Computed values

When B on C's site next to B on Si's site in 3C-SiC in F-43m (3C polytype, charge +1, spin 1/2, about Cs symmetry, nucleus: C with 4 Si at 1.88 to 1.89 Å, 6.16 Å from the atom with the most spin, mean of 2 alike) is calculated with HSE06 (remark: probably depends on the cell's size), the smallest-magnitude principal value of the ¹³C hyperfine tensor is 0.25 MHz, the intermediate-magnitude principal value of the ¹³C hyperfine tensor is 0.27 MHz, the principal ¹³C hyperfine coupling constant of largest magnitude is 7.49 MHz and the core contribution to A_iso(¹³C) is -2.69 MHz.